According to r²SCAN, hexagonal Li3P has an electronic permittivity by r2SCAN of 6.08.
At the r2SCAN+rVV10 level, the thallium fluoride TlF (space group P4/nmm) shows a density of 9.12 g/cm³, an energy above competing phases of -237 meV/atom and a cohesive energy of 3.51 eV/atom. Experiment gives TlF (Pbcm) a density of 8.36 g/cm³ (293 K) and a cohesive energy of 3.02 eV per atom (heats of formation).
At the r²SCAN level, ZnTiB2O6 (space group C2/c) shows a mass that the first step takes up as Si of 6.1 %.
According to PBEsol+DMFT at 600 K, the iron titanium nitride FeTi3N3 (space group P4/mmm) (double counting: following, kelvin: 600) has a magnetic ions' share of the states at the poorer edge of the gap by DMFT, taken as 0 if there is no gap or a wide band sets it of 0.0 %.
At the PBE level, intermetallic TbAuIn (space group P-62m) (remark: 4f moments left out) shows a net moment of 0.00 μB per atom.
At the r²SCAN level, the titanium mercury carbide Ti5Hg2C3 (space group R-3m) shows a bulk modulus of 153 GPa.
At the r2SCAN+U+rVV10 level, KMnHCl2 (space group P4/mmm) shows a volume of 20.3 Å³ per atom.
At the PBE level, Ca3Al (space group Fm-3m) shows an energy of formation of -0.05 eV per atom.
According to HSE06, the sodium silver tantalum selenide Na2AgTaSe4 (space group P-42m) has a calculated least direct gap of 3.05 eV.
According to r2SCAN+U+rVV10, V3O5F (space group Pmn2_1) has a density of 4.58 g/cm³.
At the r²SCAN level, LiBa3Zn5 (space group Fdd2) shows a density of 4.69 g/cm³, a cohesive energy of 1.83 eV/atom and a states at Fermi level of 0.799 per eV per atom.
According to PBE, molybdomenite (PbSeO3) has a calculated band gap of 2.82 eV. Experiment gives PbSeO3 (P21/m) a band gap of 3.17 eV.
At the r²SCAN level, Ba2Zn2GaGe (space group P-6m2) shows a density of 5.38 g/cm³, an energy above competing phases of 31 meV/atom, a cohesive energy of 2.77 eV/atom and a states at Fermi level of 0.41 per eV per atom.
According to r2SCAN+rVV10, LaBr2F (space group P63/mmc) has a density of 4.94 g/cm³, an energy above competing phases of 3 meV/atom and a cohesive energy of 5.08 eV/atom.
At the PBE level, intermetallic ZrNi5 (space group P6/mmm) shows a density of 8.27 g/cm³, an energy above competing phases of 32 meV/atom, a cohesive energy of 5.30 eV/atom and a states at Fermi level of 1.08 per eV per atom.
According to r²SCAN, cubic TiF3 has a density of 2.91 g/cm³, a cohesive energy of 5.47 eV/atom and a states at Fermi level of 0.53 per eV per atom. In the lab, TiF3 (R-3c) shows a cohesive energy of 5.36 eV per atom (heats of formation). In the lab, TiF3 (hexagonal, R-3c) shows a density of 2.98 g/cm³ (298 K).
According to r2SCAN+rVV10, BaAg2SiS4 (space group I-42m) has an energy of formation of -1.07 eV per atom.
According to r²SCAN, intermetallic Mn2FePt (space group Immm) has a calculated band gap of 0.00 eV.
According to r²SCAN, the rubidium molybdenum oxide RbMoO3 (space group Pm-3m) has a largest atomic moment of 0.07 μB, a magnetisation of 0.02 T and a size of the spin polarisation at Fermi level of 4 %.
At the r²SCAN level, Mn2Co2Zn (space group P4/m) shows a density of 7.91 g/cm³, a cohesive energy of 3.57 eV/atom and a states at Fermi level of 0.57 per eV per atom.
According to HSE06, the cesium bismuth chloride CsBiCl6 (space group R-3m) has a calculated least direct gap of 1.26 eV.
According to r²SCAN, the cesium thallium bismuth fluoride Cs2TlBiF6 (space group Fm-3m) has an electronic permittivity by r2SCAN of 2.74.
At the PBE level, the strontium calcium zirconium oxide SrCa2Zr2O7 (space group Cmc2_1) (compare: mixture) shows a volume in PBE of 14.17 Å³ per atom and a formation energy in PBE of -3.221 eV per atom.
At the r²SCAN level, KTaWO6 (space group P41) shows a net moment of 0.00 μB per atom.
According to r²SCAN, the potassium vanadium oxide K4V2O7 (space group C2/m) has a density of 2.73 g/cm³, an energy above competing phases of -14 meV/atom and a cohesive energy of 4.98 eV/atom.
At the r²SCAN level, the magnesium scandium ruthenium oxide Mg2ScRuO6 (space group P-1) shows an energy of formation of -2.52 eV per atom.
At the r²SCAN level, the sodium gadolinium oxide Na3GdO3 (space group Pm-3m) shows a volume of 14.8 Å³ per atom.
According to r²SCAN, intermetallic ReCoBe4 (space group F-43m) has a net moment of 0.37 μB per atom.
At the HSE06 level, Y4InN5 (space group R-3m) shows a calculated band gap of 1.64 eV.
According to r2SCAN+U, the actinium manganese rhenium oxide Ac2MnReO6 (space group Fm-3m) has a net moment of 0.20 μB per atom.
At the r2SCAN+U level, FeTcO3 (space group P-1) shows a density of 6.16 g/cm³ and an energy above competing phases of 25 meV/atom.
According to r2SCAN+rVV10, the sodium hafnium vanadium selenide NaHfVSe4 (space group Cm) has a volume of 24.4 Å³ per atom.